At the PET-MAD-S 1.6 (machine-learned potential) level, MgCd2Te2S (Imm2) shows a MgCd$_2$S$_3$–MgCd$_2$Te$_3$ mixing energy (Imm2 endmembers as reference) of 12.81 meV atom⁻¹.